Simulation summary

## amorphous SiO2 with 4.1 OH/nm², reaction OH* + ethanedithiol → C2H5S2* + H2O (ethanedithiol = 1,2-ethanedithiol), A = 1.45 nm², P = 10 Pa
transition-state theory on optB88-vdW//r²SCAN+rVV10 results
remark: r2SCAN+rVV10 missed its lab check on sticking probabilities; one patch of a glass that a learned potential made; the slab has a lower form
Arrhenius activation energy at 250 °C, relative to the adsorbed state: 1.71 eV
log k (base 10, k in s⁻¹) for the surface reaction from the adsorbed state at 250 °C: -6.1
log10 of the backward rate constant (s⁻¹) at 250 °C: 2.0
log10 of the reaction probability per surface collision at 250 °C: -13.3

## a-Si3N4 slab terminated by NH2 (4.3 nm⁻²) and NH (4.3 nm⁻²), reaction N-H* + Hf(NMe2)4 → N-Hf(NMe2)3* + HNMe2 (Hf(NMe2)4 = tetrakis(dimethylamido)hafnium) at a full inhibitor layer of dichlorodimethylsilane (bound by SiMe2Cl2 + H* → SiC2H6Cl* + HCl; 2.6 per nm²), A = 1.16 nm², P = 10 Pa
transition-state theory on HSE06-D3(BJ)//r²SCAN+rVV10 results
remark: not checked against measurements; its edge-sharing tetrahedra may be unusually reactive; one patch of a glass that a learned potential made; the slab has a lower form; with estimated vibrations
Arrhenius activation energy at 250 °C, relative to the adsorbed state: 1.85 eV
log k (base 10, k in s⁻¹) for the surface reaction from the adsorbed state at 250 °C: -9.3
log10 of the backward rate constant (s⁻¹) at 250 °C: 12.4
log10 of the reaction probability per surface collision at 250 °C: -21.5

## bare ruthenium(0001), reaction Ru(EtCp)2 → C14H17Ru* + H* (by C-H scission; Ru(EtCp)2 = bis(ethylcyclopentadienyl)ruthenium) at a full inhibitor layer of 3-hexyne (bound by hexyne → C6H9* + ½ H2; 3.2 per nm²), A = 1.57 nm², P = 10 Pa
transition-state theory on optB88-vdW//r²SCAN+rVV10 results
remark: not checked against measurements; an unconfirmed saddle; with estimated vibrations
Arrhenius activation energy at 250 °C, relative to the adsorbed state: 1.81 eV
log k (base 10, k in s⁻¹) for the surface reaction from the adsorbed state at 250 °C: -4.6
log10 of the backward rate constant (s⁻¹) at 250 °C: 9.2
log10 of the reaction probability per surface collision at 250 °C: -15.0